Computed values

Crystal & Case & Method & Remark & Electron potential energy in vacuum outside the positive polar surface minus that outside the negative one [eV] \\
\hline
a free-standing (001) film of 3 cation layers cut from polar orthorhombic (Pca21) ZrO2 & polar axis c, with 2 H2O taken up on each face and 1 × (H⁺ taken off on the positive face and H⁺ added on the negative face) per 27 Å² cell & HSE06 on r²SCAN+rVV10 geometries & not checked against measurements; sensitive to the arrangement of H & 0.38 \\
a free-standing (111) film of 5 cation layers cut from polar orthorhombic (Pca21) Hf0.5Zr0.5O2 & polar axis c, Hf and Zr in alternate planes, with 4 HF taken up on each face per 45 Å² cell & PBEsol on r²SCAN+rVV10 geometries & not checked against measurements; some molecules are loosely bound and turn easily; sensitive to the arrangement of H & -2.99 \\
a free-standing (101) film of 8 cation layers cut from polar orthorhombic (Pca21) HfO2 & polar axis c, with 5 H2O taken up on each face per 36 Å² cell & LDA on r²SCAN+rVV10 geometries & not checked against measurements; it may have no barrier to the lower form; some molecules are loosely bound and turn easily; sensitive to the arrangement of H; only metastable & -2.82 \\